DFT results

1. strontium niobium oxide (Sr7Nb6O21) (space group R-3), (01-12) facet, terminated by O (out of 3 O), with Nb and 2 O beneath: DFT (r2SCAN) work function Φ 2.48 eV